an interstitial O2 molecule in amorphous InGaZnO4 by DD-PBE0 (remark: a learned potential made the glass; not checked against measurements, and a related check on crystals missed) => σ[ε(0/-2)] across void-adjacent sites 0.18 eV, σ[ε(0/-1)] across void-adjacent sites 0.39 eV, σ[ε(-1/-2)] across void-adjacent sites 0.20 eV